BaLaPd2Ga2 [P-3m1], Co substituting for Pd, 1 in 8; AM05; N(E) within ~0.4 eV of E<sub>F</sub>: 0.814 states/eV per atom
Pt5Ni2Si [Pbam], neutral Pt vacancy (next to 4 Ni, 6 Pt and 2 Si), 32-atom cell; DFT (PBEsol); N(E) within ~0.4 eV of E<sub>F</sub>: 1.133 states/eV per atom; near-E<sub>F</sub> spin polarization: -20.14 %; total spin magnetic moment of the cell: 5.115 μ_B; maximum site-projected spin moment: 0.475 μ_B
Mg2Sc3Ag [P4/mmm]; hybrid DFT (HSE06); N(E) within ~0.4 eV of E<sub>F</sub>: 0.668 states/eV per atom
PbCoRuO<sub>6</sub> [P312]; hybrid DFT (HSE06); N(E) within ~0.4 eV of E<sub>F</sub>: 0.169 states/eV per atom; near-E<sub>F</sub> spin polarization: 48.24 %; maximum site-projected spin moment: 1.049 μ_B
SnGa<sub>5</sub>Ba<sub>5</sub> [P-6m2]; DFT (PBEsol); N(E) within ~0.4 eV of E<sub>F</sub>: 0.443 states/eV per atom
Y<sub>6</sub>N<sub>5</sub>F [C2/m]; HSE12s; N(E) within ~0.4 eV of E<sub>F</sub>: 0.186 states/eV per atom
BaAu4In6 [P-6m2]; HISS (remark: doubtful); N(E) within ~0.4 eV of E<sub>F</sub>: 0.330 states/eV per atom
Ga<sub>3</sub>Co<sub>4</sub>Fe [R-3m], neutral vacant Co site (14-fold site), 32-atom supercell; DFT (r2SCAN); N(E) within ~0.4 eV of E<sub>F</sub>: 0.493 states/eV per atom; near-E<sub>F</sub> spin polarization: -17.05 %; total spin magnetic moment of the cell: 26.02 μ_B; maximum site-projected spin moment: 3.049 μ_B
Al<sub>2</sub>CuPt<sub>2</sub>MnTi<sub>2</sub> [P-4m2], Si replacing Al, sublattice concentration 1/8; hybrid DFT (HSE06); N(E) within ~0.4 eV of E<sub>F</sub>: 0.171 states/eV per atom
RhRu<sub>2</sub>Ta [P4/mmm], neutral Ru on the Rh site, 32-atom supercell; hybrid DFT (HSE06); N(E) within ~0.4 eV of E<sub>F</sub>: 0.755 states/eV per atom
Ca3IrSn3 [P-1], neutral Ca vacancy (8-fold site), 28-atom cell; DFT (r2SCAN); N(E) within ~0.4 eV of E<sub>F</sub>: 0.460 states/eV per atom
Au4Ag3Al [P4/mmm], neutral Al-on-Au antisite (12-fold site), 32-atom cell; AM05; N(E) within ~0.4 eV of E<sub>F</sub>: 0.275 states/eV per atom
Ba3Au2Ge4 [C2/m]; GAM; N(E) within ~0.4 eV of E<sub>F</sub>: 0.541 states/eV per atom
La5Sn3O [Fmmm], Cl substituting for O, 1 in 4; DFT (PBEsol); N(E) within ~0.4 eV of E<sub>F</sub>: 0.890 states/eV per atom
VRh3 [Pm-3m], Sn substituting for Rh, 1 in 24; r2SCAN+rVV10 (remark: doubtful: the average over energy may be far from the value at the Fermi level itself, and can even change the other way); N(E) within ~0.4 eV of E<sub>F</sub>: 0.705 states/eV per atom
Ta<sub>2</sub>Si [I4/mcm], Rh replacing Ta, sublattice concentration 1/16; HSE12s; N(E) within ~0.4 eV of E<sub>F</sub>: 0.443 states/eV per atom